tetragonal Al₅CuIr₄ in P4/mmm by r2SCAN -> unit-cell parameter a 2.979 Å, c-axis length 15.00 Å, mass density 12.07 g/cc, mean nearest-neighbor separation 2.582 Å, minimum interatomic distance 2.562 Å
cubic RuTi₃ in Fm3̄m by PET-OMat-S (machine-learned potential) -> longitudinal sound speed in the polycrystalline material 5.095 km/s, speed of sound (shear waves, polycrystal) 2.020 km/s, θD from the mean sound velocity 272.5 K
rhombohedral ordered SnS₀.₅Se₀.₅ in R3m, neutral missing S atom, 28-atom supercell, referenced to the pure elements by rVV10 (remark: doubtful: it relaxed to a cell whose proportions differ from the given one's by over 8%) -> E_f 2.35 eV
tetragonal CuMoPt₂ in P4/mmm, (110) facet, film 5.8 angstroms in thickness by HISS (remark: doubtful) -> work function 4.96 eV
hexagonal Bi₂Ge₃O₉ in P6₃/m by LDA (remark: doubtful: it includes the strain energy of another functional's geometry) -> formation enthalpy -1.76 eV per atom
NiAlS2 in I-42d, (110) surface, 3.7 Å film by r2SCAN -> theoretical band gap Eg 0.70 eV
orthorhombic Ba₂BiKO₅ in Immm, N-for-O substitution (next to 1 Bi), substitution level 1/20 by vdW-DF-C09 (remark: doubtful: it includes the strain energy of another functional's geometry) -> substitution energy 4.54 eV
tetragonal Al₂GeMgN₄ in I4̄2m, neutral missing Al atom, calculated in a cell of 40 atoms by MGGAC -> total magnetic moment per cell 2.994 Bohr magnetons, largest on-site spin moment 0.481 Bohr magnetons
monoclinic ordered Al₀.₅Ga₁.₅TiO₅ in Cm by r2SCAN -> average electron effective mass 1.81 m₀
Pd7Cu4Ga in P-3m1, Rh substituting for Pd (next to 6 Cu and 8 Pd), 1 in 21 by PBEsol -> substitution energy 0.78 eV
tetragonal Co₂Nb₂Rh in P4/mbm by r2SCAN -> near-Fermi-level density of states (DOS, window half-width ≈ 0.4 eV) 0.839 states/eV per atom
triclinic CrN₃Sr₂ in P1̄, La-for-Sr substitution (site 1 of 2), substitution level 1/12 by r2SCAN -> unit-cell parameter a 5.675 Å, unit-cell parameter b 5.954 Å, c-axis length 6.639 Å, mean dopant–neighbour distance over the 6 closest atoms 2.614 Å, relative variation of the volume per atom -0.450 %
monoclinic ordered MgSnP₁.₅As₀.₅ in C2, Au-for-Mg substitution, substitution level 1/12 by SevenNet-0 (machine-learned potential) -> substitution energy 1.12 eV
tetragonal ordered Y₂Si₀.₅Ge₀.₅S in I4̄m2, (100) facet, film 11.3 angstroms in thickness by optB88-vdW -> work function 3.94 eV
CaAg4Al8Si in P4mm, neutral Si-on-Ag antisite (site 4 of 4), 28-atom cell by r2SCAN -> near-Fermi-level density of states (DOS, window half-width ≈ 0.4 eV) 0.267 states/eV per atom
trigonal Pt₃Se₅Te₃V in P3m1, S-for-Te substitution (site 2 of 3), substitution level 1/9 by rVV10 -> near-Fermi-level density of states (DOS, window half-width ≈ 0.4 eV) 0.404 states/eV per atom, spin polarization near EF 42.98 %, total magnetic moment per cell 4.371 Bohr magnetons, largest on-site spin moment 1.623 Bohr magnetons